We ran LDA on YPdAu4 (F-43m) and found that its formation enthalpy is -0.48 eV/atom.

When tetragonal Hg3Mg2Te5 (I-4m2) is calculated with PBEsol, the formation enthalpy is -0.40 eV/atom.

When AlB3N3As (P-6m2) is calculated with r2SCAN+rVV10, the formation enthalpy is 1.79 eV/atom.

When MgCdZnS3 (P63mc) is calculated with HSE06, the formation enthalpy is -1.06 eV/atom.